First-principles data

compound, symmetry, system, functional, remark, result
SrIrZnGa, R3m, -, PET-OMat-S (machine-learned potential), -, volume 23 Å³ per atom
BaNiCuSi, P6̄m2, -, rev-vdW-DF2, -, DOS within ~0.2 eV of EF 0.589 states/eV per atom
Ag₄Au₂In, Cm, -, vdW-DF2, -, computed band gap 0.0 eV
Si2SnGe, Cc, +1% uniaxial strain along [001], GFN1-xTB (tight binding), -, volume 25 Å³ per atom
Li₃MoO₃F₃, R3, "biaxially strained by +2% in the (0001) plane, cell otherwise fixed", r²SCAN, -, mean NN distance 1.907 Å; shortest F–neighbor distance in the first coordination shell 1.995 Å; first-shell F bond distance (max.) 2.138 Å
LaNb₂Ru₃, P4/mmm, +0.8% equibiaxial strain in (100), SevenNet-0 (machine-learned potential), -, wavenumber of the lowest-lying optical phonon at the Brillouin zone centre (negative if imaginary) 41.43 cm^-1
YRh₂AlGa, Fmm2, -, GGA-PBEsol, -, computed band gap 0.0 eV
ZnSiAs₂, Pna2₁, -, r²SCAN, -, volume 21 Å³ per atom
ordered Ga₀.₆Al₀.₄As₀.₂Sb₀.₈, Imm2, -, r²SCAN, -, formation energy from the elements -0.3 eV per atom
Hg5S2SeTe2, I-4m2, -, Stillinger-Weber (force field), -, wavenumber of the lowest-lying optical phonon at the Brillouin zone centre (negative if imaginary) 33.79 cm^-1
TiSnTaS₆, P3m1, -, RPA@r2SCAN, doubtful: it includes the strain energy of another functional's geometry, formation energy from the elements -1.1 eV per atom
TiGe, P2₁3, -, MACE-MPA-0 (machine-learned potential), without LO-TO splitting, highest-frequency Γ mode without LO–TO splitting 276 cm^-1
ordered Zr₀.₅Ti₀.₅Ir₃, P4/mmm, -, HSE, -, DOS within ~0.2 eV of EF 0.523 states/eV per atom
ordered Mg₀.₂₅Zn₀.₇₅S₀.₅Te₀.₅, C2, +0.8% axial strain in the [100] direction, GGA-PBEsol, -, volume 24 Å³ per atom
Hf₂B₃C, Imm2, -, GGA-PBEsol, -, volume 9 Å³ per atom
Ga₃P₂As, P3m1, +1.5% equibiaxial strain in (0001), PBEsol+D3(BJ), -, volume 21 Å³ per atom
W₅Ag, Cmmm, "biaxially strained by +2% in the (001) plane, cell otherwise fixed", EAM (force field), without LO-TO splitting, highest-frequency Γ mode without LO–TO splitting 215 cm^-1
SiTe₂, Ibam, +0.75% equibiaxial strain in (001), HSE06+D3(BJ), -, computed band gap 0.3 eV
CaSb₂SnO₆, R3, -, MACE-MPA-0 (machine-learned potential), -, volume 17 Å³ per atom
Nb5WC3, P3m1, -, MACE-MPA-0 (machine-learned potential), -, C44 64.30 GPa; polycrystalline Poisson's ratio ν (Hill average) 0.343; longitudinal wave velocity of the polycrystalline aggregate 6.193 km/s; transverse sound velocity vt of the polycrystalline aggregate 3.029 km/s; Debye temperature (elastic) 422.5 K
ScPtPd₂, P4/mmm, 10 GPa, GGA-PBEsol, -, volume 15 Å³ per atom
LuCuSnS₃, P2₁/m, -, SG4, -, formation energy from the elements -1.0 eV per atom
ordered Rb₀.₅K₀.₅ZnAs, P3̄m1, -, LDA (VWN), doubtful: the gap is so narrow that the bands may be crossed or inverted, computed Eg (direct) 0.071 eV
Ba₂CaNbO₆, C2/m, -, GGA-PBEsol, without LO-TO splitting, highest-frequency Γ mode without LO–TO splitting 737 cm^-1